Calculated properties

1. AsSO5 [P-1]: r²SCAN 4s orbital population per As atom (occupied states) 1.2, DOS-weighted average of E − E_VBM over occupied As 4s states -8.60 eV, 4p orbital population per As atom (occupied states) 1.3, DOS-weighted average of E − E_VBM over occupied As 4p states -6.99 eV, 3p orbital population per S atom (occupied states) 1.2, DOS-weighted average of E − E_VBM over occupied S 3p states -7.46 eV
2. ZrRuSn [P-62m]: r²SCAN 4d orbital population per Zr atom (occupied states) 3.0, occupied Zr 4d band center relative to the Fermi level -2.33 eV, 4d orbital population per Ru atom (occupied states) 7.5, occupied Ru 4d band center relative to the Fermi level -2.26 eV, 5s orbital population per Sn atom (occupied states) 1.3, occupied Sn 5s band center relative to the Fermi level -8.31 eV
3. Fr2SiF6 [Fm-3m]: r²SCAN 3p orbital population per Si atom (occupied states) 0.6, DOS-weighted average of E − E_VBM over occupied Si 3p states -3.75 eV, 2p orbital population per F atom (occupied states) 5.7, DOS-weighted average of E − E_VBM over occupied F 2p states -1.58 eV
4. Mg3Pt3CuZn2 [P-62m]: r²SCAN 5d orbital population per Pt atom (occupied states) 9.3, occupied Pt 5d band center relative to the Fermi level -3.47 eV, 3d orbital population per Cu atom (occupied states) 9.9, occupied Cu 3d band center relative to the Fermi level -3.22 eV, 3d orbital population per Zn atom (occupied states) 10, occupied Zn 3d band center relative to the Fermi level -7.61 eV